First-principles data

We ran DFT (PBE) on SrHo5IO12 (space group P1) and found that its density is 7.55 g/cm³ and its energy above competing phases is -32 meV/atom.
Experimentally, Ag2BaSnS4 (I222) has a density of 4.994 g/cm³ (orthorhombic, directly measured density). When Ag$_2$BaSnS$_4$ (space group I222) is calculated with DFT (PBE), the density is 4.77 g/cm³, the energy above competing phases is -43 meV/atom and the cohesive energy is 3.58 eV/atom.
We ran r2SCAN+U on Ti2MnNiLi2O8 (space group #12) and found that its density is 4.07 g/cm³ and its energy above competing phases is 25 meV/atom.
When TlAlSiO4 (space group Pnma) is calculated with r2SCAN meta-GGA, the density is 5.10 g/cm³, the energy above competing phases is -35 meV/atom and the cohesive energy is 5.81 eV/atom.
We ran r2SCAN+U on Mn$_3$Cr$_2$O$_6$ (space group C2/m) and found that its density is 5.07 g/cm³ and its energy above competing phases is 85 meV/atom.
We ran r2SCAN meta-GGA on half-Heusler TaRuSb and found that its density is 11.51 g/cm³ and its cohesive energy is 6.06 eV/atom.
Experimentally, Tl2WO4 (hexagonal) has a density of 7.854 g/cm³. We ran r2SCAN meta-GGA on Tl$_2$WO$_4$ (space group P$\bar{3}$m1) and found that its density is 7.79 g/cm³, its energy above competing phases is 10 meV/atom and its cohesive energy is 5.11 eV/atom.
When LaNi5 (P6/mmm) is measured, the density is 8.3 g/cm³. We ran r2SCAN meta-GGA on LaNi$_5$ (space group F$\bar{4}$3m) and found that its density is 8.56 g/cm³, its energy above competing phases is 198 meV/atom, its cohesive energy is 4.57 eV/atom and its states at Fermi level is 1.24 per eV per atom.
In experiments on NaIO4 (I41/a), the density is 4.174 g/cm³ (H0_4, tetragonal). We ran r2SCAN meta-GGA on scheelite-type NaIO4 (space group I41/a) and found that its density is 4.25 g/cm³, its energy above competing phases is 111 meV/atom and its cohesive energy is 2.97 eV/atom.
We ran DFT (PBE) on D019 MoCo$_3$ and found that its density is 9.83 g/cm³, its energy above competing phases is -43 meV/atom, its cohesive energy is 5.40 eV/atom and its states at Fermi level is 0.60 per eV per atom.
Measurements on LiVO2 (R-3m) find a density of 4.4 g/cm³. We ran r2SCAN+U on layered LiVO$_2$ (space group R$\bar{3}$m) and found that its density is 4.17 g/cm³.
When TlPb$_2$BiO$_4$ (space group P4/nmm) is calculated with r2SCAN+rVV10, the density is 7.00 g/cm³, the energy above competing phases is 75 meV/atom and the cohesive energy is 3.93 eV/atom.